β-Si3N4 (P63/m), Ti on Si's site, neutral, 1e20 defects/cm³ | PBEsol (partly with r2SCAN force constants) + T-matrix and Boltzmann transport (remark: the same calculation in r2SCAN missed its lab check; this method makes the pure crystal's conductivity far too high) | mode-averaged phonon-defect scattering rate at ν = 2 THz 0.91 ns⁻¹ | mode-averaged phonon-defect scattering rate at ν = 3 THz 9.5 ns⁻¹ | mode-averaged phonon-defect scattering rate at ν = 4 THz 23 ns⁻¹ | mode-averaged phonon-defect scattering rate at ν = 6 THz 140 ns⁻¹ | mode-averaged phonon-defect scattering rate at ν = 8 THz 110 ns⁻¹ | mode-averaged phonon-defect scattering rate at ν = 12 THz 78 ns⁻¹
wurtzite ZnO (P63mc), Sn on Zn's site, charge +2, no free-carrier scattering, 1e20 defects/cm³ | HSE06 (partly with r2SCAN force constants) + T-matrix and Boltzmann transport (remark: the same calculation in r2SCAN missed its lab check on dopants that give free carriers; the defect's scattering is probably a little low; the change in the bonds probably reaches beyond the atoms calculated) | mode-averaged phonon-defect scattering rate at ν = 1.5 THz 2.7 ns⁻¹ | mode-averaged phonon-defect scattering rate at ν = 2 THz 13 ns⁻¹ | mode-averaged phonon-defect scattering rate at ν = 3 THz 51 ns⁻¹ | mode-averaged phonon-defect scattering rate at ν = 4 THz 47 ns⁻¹
gallium monoarsenide, V_Ga, charge -3, no free-carrier scattering, 1e20 defects/cm³ | r2SCAN + T-matrix and Boltzmann transport (remark: this method missed its lab check on dopants that give free carriers; the defect's scattering is probably a little low; the change in the bonds probably reaches beyond the atoms calculated; a lower structure may have been missed; this charge state may not be the stable one) | mode-averaged phonon-defect scattering rate at ν = 0.5 THz 0.13 ns⁻¹ | mode-averaged phonon-defect scattering rate at ν = 1 THz 2.6 ns⁻¹ | mode-averaged phonon-defect scattering rate at ν = 1.5 THz 21 ns⁻¹ | mode-averaged phonon-defect scattering rate at ν = 2 THz 61 ns⁻¹ | mode-averaged phonon-defect scattering rate at ν = 3 THz 82 ns⁻¹ | mode-averaged phonon-defect scattering rate at ν = 4 THz 160 ns⁻¹
β-Ga2O3 (C2/m), interstitial H, charge +1, no free-carrier scattering, 1e20 defects/cm³ | r2SCAN + T-matrix and Boltzmann transport (remark: this method missed its lab check on dopants that give free carriers; the defect's scattering is probably a little low; the longest shear waves are probably too slow) | mode-averaged phonon-defect scattering rate at ν = 1 THz 0.071 ns⁻¹